Calculated properties

Formula, Symmetry, Theory, Isotropic aggregate VP [km/s], Transverse sound velocity vt of the polycrystalline aggregate [km/s], Debye characteristic temperature from elastic data [K]
Li8Se3S, Pm-3m, PBE, 5.298, 3.280, 415.1
SrBiSbO6, P312, r2SCAN+rVV10, 4.950, 2.654, 357.3